Simulation summary

gaseous WOCl4(OH2), name: aquatetrachlorooxotungsten / G0W0@ωB97X-D3(BJ)//ωB97X-D3(BJ) (remark: not checked against measurements) / binding energy of occupied level 1 (counted from the highest, with levels of like energy grouped): 10.9 eV / binding energy of occupied level 2 (counted from the highest, with levels of like energy grouped): 11.6 eV / binding energy of occupied level 3 (counted from the highest, with levels of like energy grouped): 11.8 eV / binding energy of occupied level 4 (counted from the highest, with levels of like energy grouped): 11.9 eV / binding energy of occupied level 5 (counted from the highest, with levels of like energy grouped): 12.4 eV / binding energy of occupied level 6 (counted from the highest, with levels of like energy grouped): 13.1 eV
bare Al(111) slab, F atom (bonded to C; one of 2 alike) of intact adsorbed CF2, at a coverage of 0.91/nm² / RPBE ΔSCF on r²SCAN+rVV10 geometries (remark: not checked against measurements; at best metastable, as a reacted form is lower) / core-level F 1s binding-energy shift (relative to F bonded to C in gaseous CF2, after adding the adsorbate-free surface's work function): -5.75 eV
single W adatom on the Cu(111) surface alloy with 25 at.% Mn in the outermost layer / r²SCAN+rVV10 (remark: this method missed its lab check on metal adatoms; functionals disagree on its spin; the added element's arrangement is assumed) / adsorption energy from the free atom (negative if bound): -3.789 eV
OH-terminated a-InGaZnO₄, reconstructed, then dosed with HCl at 3.4 nm⁻², recoil ejection of Cl from the surface, one trajectory with 5.656 eV imparted along the outward normal to the topmost atom, Cl, held to the surface by 1 Cl-Zn bond, 1.16 nm² surface cell at 0 K / r²SCAN molecular dynamics (remark: the fragment may still share charge with the slab where its flight was stopped; a learned potential made the glass) / rise of the Cl (at 89.8 fs): 3.51 Å
gas-phase dissociative electron attachment e⁻ + AsH(NEt2)2 → As(NEt2)2⁻ + H / ωB97M-V//ωB97X-D3(BJ) (remark: not checked against measurements) / thermochemical threshold energy at 0 K: 1.93 eV
CH3CHI adsorbed on Mo(110) precovered with 2.3 acac per nm², 1.75 nm² cell, acac: acetylacetonate / rev-vdW-DF2 (remark: an adsorbed state may be short-lived; the layer has a lower arrangement that the search missed) / C-H bond length within the adsorbate: 1.10 Å
Al substituting for Si at the coincidence interface of Si-terminated CoSi2(111) with bcc Ta(110), one solute atom per 1.22 nm², matched at 5:8 surface cells, rotated by 24.7°, Ta strained by 0.5% and -1.5% / GGA-PBEsol (remark: the same calculation in r2SCAN missed its lab check; an idealized interface, with no sites tried inside the Ta; the conductor would break within itself first) / Rice-Wang change in the work of separation per solute atom (negative if embrittling) (solute on the CoSi2 fracture surface): 0.29 eV
RuAl(110) with 1.0 Cl per nm² on its terrace, etch step *RuCl + *Cl → RuCl2(g) (the Ru is an adatom, and takes Cl from the terrace), 1.00 nm² cell / rev-vdW-DF2//r²SCAN+rVV10 (remark: not checked against measurements; a higher saddle may lie on the way; a lower path may exist; its electronic state is in doubt; r2SCAN+rVV10's magnetism here may be an artefact) / activation barrier: 0.80 eV / reverse barrier (from the adsorbed products): 0.51 eV
chlorine-passivated Si(100)-2×1 surface with one chlorine atom on each dimer atom, etch step (*Si)SiCl3 + H2O(g) → *SiH + SiCl3(OH)(g) (H2O breaking the last Si-Si back bond; once the site has reacted with 2 Cl2), A_cell = 1.18 nm² / HSE06-D3(BJ)//r²SCAN+rVV10 (remark: r2SCAN+rVV10 missed its lab check on barriers; includes the strain of a crowded layer; the saddle covers only part of the step; the saddle may be that of another motion) / activation barrier (from the adsorbed state): 0.63 eV / transition-state energy (relative to the separated reactants): 0.52 eV / overall barrier (largest rise from any state to a later one, desorption included): 0.63 eV
dissociation of MoCl₅* into MoCl₄* and Cl* on the Si-terminated Mo₃Si(110) surface precovered with 8.9 Si atoms/nm², slab cell with a surface area of 1.35 nm² / rev-vdW-DF2 (remark: this method puts whole depositions too far uphill; it may split as it lands) / reaction energy (each species adsorbed separately): -0.53 eV
Ti₅Si₃ (P6₃/mcm), vacancy-assisted Rh migration, at a Ti lattice site with a paired Ti vacancy, rich limits bounded by the pure elements or by spontaneously forming vacancies, no competing compounds included / PBEsol on r²SCAN geometries (remark: the same calculation in r2SCAN missed its lab check; diffusion in real samples may be far faster) / activation energy of diffusion with equilibrium vacancies (Ti-rich): 5.60 eV / activation energy of diffusion with equilibrium vacancies (Si-rich): 4.26 eV
α-cristobalite SiO₂(101) surface with 4.9 single silanol groups per nm², adsorbed product of the step O-Sb(OEt)2* + H → O-Sb(OEt)* + EtOH (earlier: Sb(OEt)3 binds at O-H and loses OEt as EtOH), at a coverage of 0.61/nm² / r²SCAN on r²SCAN+rVV10 geometries (remark: the product may have lower forms) / shift of the vacuum level by the adsorbate (relative to the adsorbate-free surface): -0.06 eV
HfO₂:(Ca,Mo) in the polar Pca2₁ phase, on 3.12% and 3.12% of cation sites respectively, unstressed, one Hf₃₀CaMoO₆₄ special quasi-random structure, single-domain, long axis labelled 1, positive 3 along the polarization relative to the fluorite parent phase / r²SCAN (remark: not checked against measurements) / elastic constant C44: 91 GPa / elastic constant C55: 84 GPa / elastic constant C66: 127 GPa
the gas-phase dissociative ionization e⁻ + MoCpBr2 → MoBr2⁺ + Cp + 2 e⁻ / CCSD(T)//ωB97X-D3(BJ) (remark: not checked against measurements) / thermochemical threshold energy at 0 K: 12.45 eV
short-circuited TiN(111)/Hf₀.₅Zr₀.₅O₂(001)/TiN(111) capacitor with a polar Pca2_1 film and N-terminated electrodes, ordered alloy slab spanning 8 cation planes, NaCl-structure TiN constrained to the film's in-plane lattice, one domain, abrupt interfaces, 1/2 extra oxygen per outermost cation at the top interface, P referenced to cubic fluorite and pointing at that interface / PBEsol on r²SCAN+rVV10 geometries (remark: not checked against measurements; an electrode reconstructed; an electrode reconstructed in the reference capacitor; includes any change in the interface's reconstruction) / energy change from the stoichiometric interface (relative to O2 at 0 K, uncorrected): -1.68 eV per O added
Ru (P6₃/mmc), cleavage fracture on a (0001) plane decorated with W_Ru substitutional defects, W coverage 3.95 atoms nm⁻² or 1 per 4 primitive 1×1 cells, no net cell charge, cleavage through a 2.13 Å interlayer gap / r²SCAN+rVV10 on r²SCAN geometries (remark: not checked against measurements) / relaxed work of separation (both faces together): 6.66 J/m²